Calculated properties

Q: What does r2SCAN give for Po1 S2 Sn6 Te3 in C2/m?
A: The formation energy is -0.25 eV/atom.

Task: estimate the LDA result for Ca3 Ga3 Ge2 Pd1 in P6̄2m (+3% (0001) biaxial strain, out-of-plane dimension fixed).
Answer: calculated band gap 0.00 eV

Q: What does SG4 give for Al1 Cu1 Hg2 Se4 in Cm?
A: The volume is 24.7 Å³/atom.

Task: estimate the r2SCAN result for Ga1 Mn2 S8 V3 in R3̄m (remark: not the ground state).
Answer: magnetic moment 1.14 μB/atom

Task: estimate the MACE-MPA-0 (machine-learned potential) result for Ga1 Pd1 Pt2 Sc4 in R3̄m.
Answer: volume 18.2 Å³/atom

Q: What does MEAM (force field) give for Pt5Cu in P4/mmm?
A: The volume is 14.5 Å³/atom.

Task: estimate the r2SCAN result for Co1 Cr8 in I4/mmm (+1.2% [100] uniaxial strain).
Answer: density of states within about 0.2 eV of the Fermi level 0.781 states/eV per atom, spin polarisation near the Fermi level 17.20 % and largest spin moment on one atom 1.728 μB

Task: estimate the r2SCAN result for C1 La1 Os2 Zn2 in P4/mmm.
Answer: volume 15.9 Å³/atom